DFT results

alpha-B in R-3m, #166 was studied in r2SCAN meta-GGA, where its slope of ω(P) for the highest-energy phonon equals 5.7 cm-1/GPa, its −d ln ω_max/d ln V equals 1.03, its minimum of −∂ln ω_i/∂ln V over modes with ω_i ≥ 50 cm-1 equals 0.04 and its volumetric elastic modulus equals 214 GPa. Experimentally, B (phase not stated) has a bulk modulus of 178 GPa.
Within r2SCAN meta-GGA, SrAl2O(BO3)2 in R-3c, #167 is found to have a slope of ω(P) for the highest-energy phonon of 7.8 cm-1/GPa, a −d ln ω_max/d ln V of 0.62, a minimum of −∂ln ω_i/∂ln V over modes with ω_i ≥ 50 cm-1 of -27.4 and a volumetric elastic modulus of 103 GPa.
Within r2SCAN meta-GGA, B20 RuSi is found to have a slope of ω(P) for the highest-energy phonon of 2.2 cm-1/GPa, a −d ln ω_max/d ln V of 1.12, a minimum of −∂ln ω_i/∂ln V over modes with ω_i ≥ 50 cm-1 of 0.8 and a volumetric elastic modulus of 222 GPa.
Cu2MgGeSe4 in I-42m, #121 was studied in r2SCAN meta-GGA, where its slope of ω(P) for the highest-energy phonon equals 5.9 cm-1/GPa, its −d ln ω_max/d ln V equals 1.29, its minimum of −∂ln ω_i/∂ln V over modes with ω_i ≥ 50 cm-1 equals -2.2 and its volumetric elastic modulus equals 63 GPa.